First-principles data

monoclinic Co3Ge8Ni (C2, monoclinic), neutral cobalt-on-germanium antisite (site 1 of 4), 36-atom host supercell by r2SCAN meta-GGA => average DOS within approximately ±0.4 eV of the Fermi level 0.383 states/eV per atom, spin polarization near EF -5.75 %, net spin magnetisation per cell 2.84 μ_B, maximum spin magnetic moment on a single atom 1.933 μ_B
MnPd6In (P4/mmm), neutral Mn vacancy, 32-atom cell by r2SCAN meta-GGA => average DOS within approximately ±0.4 eV of the Fermi level 0.803 states/eV per atom, spin polarization near EF -10.01 %, net spin magnetisation per cell 15.63 μ_B, maximum spin magnetic moment on a single atom 4.242 μ_B
triclinic In2Mg3Sn3 (P-1, triclinic), indium-site aluminum, 1 out of 8 by DFT-LDA => average DOS within approximately ±0.4 eV of the Fermi level 0.408 states/eV per atom
Co5Ni2Al5 (C2), neutral Co vacancy (next to 2 Al, 8 Co and 2 Ni), 36-atom cell by DFT (PBEsol) => average DOS within approximately ±0.4 eV of the Fermi level 0.965 states/eV per atom, spin polarization near EF -36.82 %, net spin magnetisation per cell 13.97 μ_B, maximum spin magnetic moment on a single atom 1.416 μ_B
rhombohedral AuGa2Sc4Zn (R-3m, rhombohedral), neutral vacancy on the gallium sublattice, 32-atom host supercell by optB88-vdW => average DOS within approximately ±0.4 eV of the Fermi level 0.838 states/eV per atom
cubic W (Pm-3n, cubic), substitutional arsenic impurity (14-fold site), 1 out of 32 by HSE06 hybrid DFT => average DOS within approximately ±0.4 eV of the Fermi level 0.331 states/eV per atom
L12 Ag3In, silver-site nickel, x_Ni = 8.33% by HSEsol => average DOS within approximately ±0.4 eV of the Fermi level 0.270 states/eV per atom
Mg2Sc2Ir4B (I4/mmm), Cd substituting for Mg, 1 in 8 by HSE12 => average DOS within approximately ±0.4 eV of the Fermi level 0.165 states/eV per atom
cubic Cu6O8Zn (Fm-3m, cubic) by LDA+U => average DOS within approximately ±0.4 eV of the Fermi level 0.450 states/eV per atom
Nb6FeRh (Pm-3) by mBEEF => average DOS within approximately ±0.4 eV of the Fermi level 0.781 states/eV per atom
hexagonal FeSiTi (P-62m, hexagonal), neutral vacancy on the iron sublattice, 27-atom host supercell by r2SCAN+rVV10 => average DOS within approximately ±0.4 eV of the Fermi level 0.663 states/eV per atom, spin polarization near EF -9.18 %, net spin magnetisation per cell 10.93 μ_B, maximum spin magnetic moment on a single atom 1.987 μ_B
tetragonal Ag3AuY4 (P4/mmm, tetragonal) by r2SCAN+SOC => average DOS within approximately ±0.4 eV of the Fermi level 0.660 states/eV per atom